Computed values

B2 RuTi [Pm-3m, No. 221], -3% uniaxial strain along [111] by SevenNet-l3i5 (machine-learned potential) => energy difference ΔE with respect to the unstrained lattice 7.045 meV/atom, uniaxial stress (+ tensile, − compressive) -5.192 GPa
vacancy-ordered double perovskite SnRb2Br6, +2.25% biaxial strain in the (001) plane by r2SCAN => energy difference ΔE with respect to the unstrained lattice 1.692 meV/atom, mean biaxial stress (tension positive) 0.351 GPa
Ga2In2S3Se [R3m, No. 160], +2% biaxial strain in the (0001) plane, other dimensions held by optB88-vdW => energy difference ΔE with respect to the unstrained lattice 6.242 meV/atom, mean biaxial stress (tension positive) 1.853 GPa
HPbSeCl [C2/m, No. 12], +3% biaxial strain in the (001) plane by r2SCAN+rVV10 => energy difference ΔE with respect to the unstrained lattice 2.565 meV/atom, mean biaxial stress (tension positive) 0.592 GPa
AuCs4HCl2 [P2/m, No. 10], +1.5% uniaxial strain along [010] by PBEsol => energy difference ΔE with respect to the unstrained lattice 0.309 meV/atom, uniaxial stress (+ tensile, − compressive) 0.165 GPa
Zn4HgSe2Te3 [R3m, No. 160], +2.4% uniaxial strain along [11-20] by Hartree-Fock => energy difference ΔE with respect to the unstrained lattice 3.230 meV/atom, uniaxial stress (+ tensile, − compressive) 1.393 GPa
Sn4PtIr [P4/mmm, No. 123], -0.8% biaxial strain in the (001) plane by LDA => energy difference ΔE with respect to the unstrained lattice 1.223 meV/atom, mean biaxial stress (tension positive) -1.357 GPa
AlGa2N3 [P3m1, No. 156], +1% uniaxial strain along [0001] by r2SCAN => energy difference ΔE with respect to the unstrained lattice 1.277 meV/atom, uniaxial stress (+ tensile, − compressive) 3.970 GPa
GaCd2AgTe4 [I-42m, No. 121], +1% biaxial strain in the (001) plane by MS1 => energy difference ΔE with respect to the unstrained lattice 0.940 meV/atom, mean biaxial stress (tension positive) 0.473 GPa
K3GeSe3 [C2/m, No. 12], -1.2% biaxial strain in the (010) plane by PET-MAD-S 1.6+D3(BJ) (machine-learned potential) => energy difference ΔE with respect to the unstrained lattice 1.384 meV/atom, mean biaxial stress (tension positive) -0.615 GPa
Zr2Cu4Se3S3 [Cm, No. 8], -1.5% biaxial strain in the (001) plane by r2SCAN => energy difference ΔE with respect to the unstrained lattice 3.196 meV/atom, mean biaxial stress (tension positive) -1.723 GPa
GeSiO4 [Cmmm, No. 65], +1.6% biaxial strain in the (010) plane, other dimensions held by r2SCAN => energy difference ΔE with respect to the unstrained lattice 10.40 meV/atom, mean biaxial stress (tension positive) 12.50 GPa